{"formula": "reaction Rh(hfac)(CO)2* + O* → Rh(CO)2* + CF3C(O)2CHC(CF3)O* on Rh(111)", "case": "hfac: hexafluoroacetylacetonate", "xc": "r2SCAN+rVV10//rev-vdW-DF2", "remark": "this method puts whole depositions too far uphill; the slab's lower magnetic state isn't used", "reaction energy with each species adsorbed separately [eV]": 0.96}
{"formula": "reaction C2H4* → 2 CH2* on Mo/Si-terminated tetragonal MoSi2(110)", "xc": "r2SCAN+rVV10//rev-vdW-DF2", "remark": "not checked against measurements", "reaction energy with each species adsorbed separately [eV]": 0.01}
{"formula": "CH3CH(CH3)O + NH3 → CH3CH(CH3)OH + NH2 reaction with all species adsorbed on N/Ti-terminated TiN(100)", "xc": "r2SCAN+rVV10//rev-vdW-DF2", "remark": "not checked against measurements", "reaction energy with each species adsorbed separately [eV]": 1.02}
{"formula": "CH3N(C)CH2* fragmentation step giving CH3NC* + CH2* on an Mo(110) slab", "xc": "rev-vdW-DF2", "remark": "not checked against measurements", "reaction energy with each species adsorbed separately [eV]": -0.90}
{"formula": "reaction Al(N(CH3)2)(CH3)* → Al(N(CH3)2)* + CH3* on Al-terminated γ-TiAl(110)", "xc": "RPBE//rev-vdW-DF2", "remark": "this method puts whole depositions too far uphill", "reaction energy with each species adsorbed separately [eV]": 0.79}
{"formula": "reaction Al(acac)Cl* → Al(acac)* + Cl* on Al-terminated θ-CuAl2(001)", "case": "acac: acetylacetonate", "xc": "optB88-vdW//rev-vdW-DF2", "remark": "this method puts whole depositions too far uphill; the surface itself rearranges", "reaction energy with each species adsorbed separately [eV]": 0.75}
{"formula": "dissociation AlF* → Al* + F* on Al/Ni-terminated NiAl(110)", "xc": "optB88-vdW//rev-vdW-DF2", "remark": "this method puts whole depositions too far uphill", "reaction energy with each species adsorbed separately [eV]": 1.24}
{"formula": "the reaction BC* → B* + C* on Si-terminated MnP-type RhSi(011) (axes b < a < c)", "xc": "rev-vdW-DF2", "remark": "not checked against measurements", "reaction energy with each species adsorbed separately [eV]": 1.08}
{"formula": "amorphous Al2SiO5", "case": "reaction Si-O + HF → Si-F + H-O of one molecule with one Si-O bond, at one 1.72 Å bond picked for a low transition state, with the attacked Si bonded to 5 O, and the leaving O to 1 Si and 2 Al at angles of 98° and 132° to the bond", "xc": "PBE0-D3(BJ) on r2SCAN+rVV10 geometries", "remark": "the same calculation in r2SCAN+rVV10 missed its lab check on reaction energies; a learned potential made the glass; the search is unsure in glasses with a metal; the molecule splits at another bond first", "product-state energy with the free molecule plus empty glass as the zero of energy (negative = more stable) [eV]": -0.46}
{"formula": "Al(CH3CH(CH2)CH3)2F* → Al(CH3CH(CH2)CH3)F* + CH3CH(CH2)CH3* on the Al/Co-terminated CoAl(110) surface", "xc": "rev-vdW-DF2", "remark": "this method puts whole depositions too far uphill", "reaction energy with each species adsorbed separately [eV]": -0.36}
{"formula": "cyclo[C(CH(CH3)2)CH2CH2CH(CH3)CHCH](ads) → cyclo[C(CH(CH3)2)CH2CH2C(CH3)CHCH](ads) + H(ads) on Ru(10-15)", "xc": "r2SCAN+rVV10//rev-vdW-DF2", "remark": "not checked against measurements", "reaction energy with each species adsorbed separately [eV]": -0.59}
{"formula": "Si(100)-(2×1), with one F on each dimer atom", "case": "etch step (*Si)2(*SiF)CF + F2(g) → (*Si)2CF2 + *SiF2 (F2 breaking the C-Si dimer bond; C in place of the reacting Si atom), 1.18 nm² cell", "xc": "r2SCAN+rVV10", "remark": "not checked against measurements", "reaction energy from separated reactants to product [eV]": -7.18}
{"formula": "GaN(0001), with three Cl for every four top Ga atoms", "case": "etch step *GaCl2 + *N + HF(g) + HF(g) → *GaCl2-F + *N-H + HF(g) (HF splitting its H-F bond over GaCl2 and N, with a second HF as the proton's relay), 1.05 nm² supercell", "xc": "ωB97M-V//r2SCAN+rVV10", "remark": "not checked against measurements; other bonds change too; the polar slab has an unscreened field", "ΔE (separated reactants → separated products, best site) [eV]": 0.45}
{"formula": "amorphous SiO2 with 4.1×10¹⁴ OH/cm²", "case": "reaction [C5H13O2Si]* + Ru(PhEt)(Et-chd) → [C5H13O2Si]Ru(PhEt)* + Et-chd (Ru(PhEt)(Et-chd) = (1-ethyl-1,4-cyclohexadiene)(ethylbenzene)ruthenium) at a full inhibitor layer of trimethoxy(propyl)silane (bound by Si(nPr)(OMe)3 + H* → SiC5H13O2* + CH4O; 2.8 per nm²), surface cell area 1.45 nm²", "xc": "HSE06-D3(BJ)//r2SCAN+rVV10", "remark": "not checked against measurements; one patch of a glass that a learned potential made; the slab has a lower form", "ΔE, separated reactants → separated products [eV]": 2.46}
{"formula": "CH3CH(CH3)NCHCHN* → CH3CH(CH3)NCHCH* + N* on Ni/Si-terminated NiSi(111)", "xc": "r2SCAN+rVV10//rev-vdW-DF2", "remark": "not checked against measurements", "reaction energy with each species adsorbed separately [eV]": -0.88}
{"formula": "IrF* dissociation to Ir* and F* on Ir(111) at a preadsorbed I coverage of 2.9 nm⁻²", "case": "supercell area of 1.03 nm²", "xc": "r2SCAN+rVV10//rev-vdW-DF2", "remark": "this method puts whole depositions too far uphill", "reaction energy with each species adsorbed separately [eV]": 0.94}
{"formula": "reaction Mo((CH3)3CN)(NH)* → Mo((CH3)3CNH)N* on Mo/N-terminated β-Mo2N(001)", "xc": "rev-vdW-DF2", "remark": "this method puts whole depositions too far uphill; the program warned about an electronic state", "reaction energy with each species adsorbed separately [eV]": 0.65}
{"formula": "the reaction Ta(N(CH3)2)N* → TaN* + N(CH3)2* on N-terminated ε-TaN(10-11)", "xc": "rev-vdW-DF2", "remark": "this method puts whole depositions too far uphill", "reaction energy with each species adsorbed separately [eV]": 0.16}
{"formula": "4H-SiC(000-1) with bilayer-height steps and H termination away from the reaction site", "case": "reaction H2O(g) → OH* + H* (dissociative adsorption) at two neighbouring atoms of a step's edge (bare Si and bare Si), 2.62 nm² supercell", "xc": "ωB97M-V//r2SCAN+rVV10", "remark": "not checked against measurements; a structure isn't fully relaxed; its electronic state is in doubt", "reaction energy relative to the separated reactants [eV]": -4.52}
{"formula": "pristine α-MoO3(010)", "case": "ligand transfer O* + BBr3 → O-BBr2* + Br*, which hands Br to a top Mo atom (originally bonded to 6 O), 1.29 nm² supercell", "xc": "rev-vdW-DF2//r2SCAN+rVV10", "remark": "not checked against measurements; the slab may be too thin", "reaction energy from the separated reactants to the product [eV]": 0.02}
{"formula": "amorphous TiO2 with 4.1×10¹⁴ OH/cm²", "case": "reaction [C4H9S]* + TiCl4 → Cl* + [C4H9S]TiCl3 at a full inhibitor layer of butanethiol (bound by BuSH + OH* → C4H9S* + H2O; 2.7 per nm²), surface cell area 1.46 nm²", "xc": "rev-vdW-DF2//r2SCAN+rVV10", "remark": "not checked against measurements; in the adsorbed product the ligand only bridges to the surface; one patch of a glass that a learned potential made", "reaction energy with the products still adsorbed, referenced to the separated reactants [eV]": -0.95}
{"formula": "*SiCl2N(CH3)2 → *SiClN(CH3)2 + *Cl on Mo3Si(110) (Si-terminated)", "xc": "optB88-vdW//rev-vdW-DF2", "remark": "not checked against measurements", "reaction energy with each species adsorbed separately [eV]": 0.06}
{"formula": "CH3NHCHCH2* → CH3NHCHCH* + H* on Co/Si-terminated CoSi(100)", "xc": "r2SCAN+rVV10//rev-vdW-DF2", "remark": "not checked against measurements; the slab's lower magnetic state isn't used", "reaction energy with each species adsorbed separately [eV]": 0.57}
{"formula": "the reaction NiCp(NO)* → Ni(cyclo[CCHCHCHCH])(NO)* + H* on Ni-terminated δ-Ni2Si(100) (axes b < a < c)", "xc": "r2SCAN+rVV10//rev-vdW-DF2", "remark": "this method puts whole depositions too far uphill", "reaction energy with each species adsorbed separately [eV]": 0.90}
{"formula": "a-SiO2 with OH:Si = 1:6 (Si36O75H6 cell)", "case": "reaction Si-OH + HF → Si-F + H2O of one molecule with one Si-OH bond, min. found across such bonds", "xc": "r2SCAN+rVV10", "remark": "this method missed its lab check on reaction energies; the glass is a bond-switching model", "E(reacted glass) + E(gas-phase by-product) − E(pristine glass) − E(gas-phase reactant) [eV]": -0.38}
{"formula": "Pt(CH3)3 dissociation into Pt(CH3)2 and CH3 on the Si-terminated (011) surface of PtSi (lattice axes b < a < c)", "xc": "RPBE//rev-vdW-DF2", "remark": "this method puts whole depositions too far uphill; a pose with a barely broken bond is lower", "reaction energy with each species adsorbed separately [eV]": -1.74}
{"formula": "otherwise clean 2×1-reconstructed Ge(001) with the first atom's dimer partner replaced by one C atom", "case": "reaction H* + H* → H2(g) (recombinative desorption) at neighbouring atoms of two dimers in one row (Ge-H and Ge-H), 2.56 nm² supercell", "xc": "HSE06-D3(BJ)//r2SCAN+rVV10", "remark": "not checked against measurements; a structure isn't fully relaxed; its electronic state is in doubt", "ΔE_rxn (adsorbed products, before desorption) [eV]": 1.25}
{"formula": "a-Si3N4 with 4.3 F/nm² and 4.3 NH/nm²", "case": "reaction aniline → NHPh* + H* (by N-H scission, opening one of the surface's Si-N bonds), surface cell area 1.16 nm²", "xc": "optB88-vdW//r2SCAN+rVV10", "remark": "not checked against measurements; its edge-sharing tetrahedra may be unusually reactive; one patch of a glass that a learned potential made; the slab has a lower form", "reaction energy with the products still adsorbed, referenced to the separated reactants [eV]": -1.28}
{"formula": "unpassivated monoclinic ZrO2(-111) surface", "case": "reaction Hf(NMe2)3* → Hf(NMe2)2* + NMe2* (further dissociation; following Hf(NMe2)4 → Hf(NMe2)3* + NMe2*; the grafted Hf is bonded to three O of the surface), 1.33 nm² supercell", "xc": "r2SCAN+rVV10", "remark": "not checked against measurements", "reaction energy ΔE [eV]": 1.26}
{"formula": "reaction SiBr* + H* → HBr* + Si* on Si-terminated C54-TiSi2(111)", "xc": "optB88-vdW//rev-vdW-DF2", "remark": "not checked against measurements; the surface itself rearranges", "reaction energy with each species adsorbed separately [eV]": 1.06}
{"formula": "amorphous Al2O3 with 7.2×10¹⁴ OH/cm²", "case": "reaction O-H* + HfCpCl3 → O-Hf(C5H5)Cl2* + HCl (HfCpCl3 = trichloro(cyclopentadienyl)hafnium), surface cell area 1.11 nm²", "xc": "HSE06-D3(BJ)//r2SCAN+rVV10", "remark": "not checked against measurements; one patch of a glass that a learned potential made; other bonds change too; the slab has a lower form", "reaction energy with the products still adsorbed, referenced to the separated reactants [eV]": -1.33, "ΔE, separated reactants → separated products [eV]": -0.81, "E_des of the gaseous product [eV]": 0.52}
{"formula": "pristine Cu(111)", "case": "reaction toluidine → C7H8N* + H* (by C-H scission; toluidine = p-toluidine), surface cell area 0.88 nm²", "xc": "RPBE//r2SCAN+rVV10", "remark": "not checked against measurements", "reaction energy with the products still adsorbed, referenced to the separated reactants [eV]": 1.90}